With SevenNet-0 (machine-learned potential), we obtain for tetragonal Ag2HgSiO4 [#121] an atomic volume of 15.1 Å³ per atom.
With HISS, we obtain for tetragonal Zr3Pd4Bi2As2 [#121] an atomic volume of 21.8 Å³ per atom.
With AM05, we obtain for tetragonal RbMnSe2 [#119] an atomic volume of 27.6 Å³ per atom.
With r²SCAN, we obtain for hexagonal cesium bromide [#194] an atomic volume of 48.5 Å³ per atom.
Calculations on orthorhombic CsRbLi4Sb2 [#25] with GGA-PBEsol yield an atomic volume of 29.9 Å³ per atom.
Calculations on tetragonal CaTi2Pt3 [#123] with r²SCAN yield an atomic volume of 17.8 Å³ per atom.
Calculations on Li3SbS4 [I-42m] with r²SCAN yield an atomic volume of 21.8 Å³ per atom.
With PET-OMat-S (machine-learned potential), we obtain for orthorhombic CoCu5 [#65] an atomic volume of 11.7 Å³ per atom.
With PET-OMat-S (machine-learned potential), we obtain for orthorhombic CaPdNiP2 [#22] an atomic volume of 15.7 Å³ per atom.
Calculations on Mg2Pb2SnS5 [R3m] with HSE yield an atomic volume of 22.5 Å³ per atom.
With DFT-LDA, we obtain for orthorhombic Cu2CdSnSe2Te2 [#42] an atomic volume of 26.2 Å³ per atom.
With r²SCAN, we obtain for Zn2SeS [R3m] (remark: doubtful: the cell may not be fully relaxed) an atomic volume of 17.9 Å³ per atom.